First-principles data

ωB97X-D3(BJ) predicts that gaseous Mo(acac)3⁺ (triplet, cation of: tris(acetylacetonato)molybdenum) has a shortest Mo–O bond length (central atom to ligand) of 1.966 Å, a maximum Mo–O distance (central atom to ligand) of 2.043 Å, a smallest ∠(O–Mo–O) of 85 deg and a θ_max(O–Mo–O) of 178 deg.